Calculated properties

chalcopyrite ZnGeAs2, Se_Ge defect, sublattice concentration 1/8; DFT (PBEsol); energy of substitution 1.65 eV
Mo4SSeTe6 (P1), Nb_Mo defect (site 2 of 4), sublattice concentration 1/16; BEEF-vdW (remark: doubtful: it includes the strain energy of another functional's geometry); energy of substitution -1.01 eV
CsCl-type FeSi, Ni_Fe defect, sublattice concentration 1/16; rMS-RPBEl (remark: doubtful: it includes the strain energy of another functional's geometry); energy of substitution 0.94 eV
Ag2Ga2Se3Te (C2), S_Se defect (site 1 of 2), sublattice concentration 1/12; HSE06 hybrid DFT; energy of substitution -0.07 eV
MgCd2Hg4Te7 (P1), In_Cd defect (site 2 of 2), sublattice concentration 1/4; r2SCAN+SOC (remark: doubtful: it includes the strain energy of another functional's geometry); energy of substitution 0.73 eV
Ba3AlSb2O9 (P-3m1), C substituting for O (next to 2 Sb), 1 in 18; HSE06 hybrid DFT; energy of substitution 6.65 eV
PoI4 (P-1), Se substituting for I (2-fold site), 1 in 24; r2SCAN+D4 (remark: doubtful: it includes the strain energy of another functional's geometry); energy of substitution 1.60 eV
K3AlO3 (C2/m), Cd_Al defect, sublattice concentration 1/4; SevenNet-l3i5+D3(BJ) (machine-learned potential); energy of substitution 6.45 eV
GeSi5C5Sn (Pm), Sb_Sn defect, sublattice concentration 1/4; HSE06 hybrid DFT (remark: doubtful: it includes the strain energy of another functional's geometry); energy of substitution 1.22 eV
Zr5Cu2Al (C2/m), Si_Al defect, sublattice concentration 1/4; HSE06 hybrid DFT; energy of substitution -0.38 eV
Ru2Al3 (I4/mmm), Sb_Ru defect, sublattice concentration 1/10; r2SCAN-L; energy of substitution 3.56 eV
Mg3Cd3S2Se4 (P3m1), Hg_Cd defect (next to 3 S and 1 Se), sublattice concentration 1/12; DFT-LDA (remark: doubtful: it includes the strain energy of another functional's geometry); energy of substitution 0.84 eV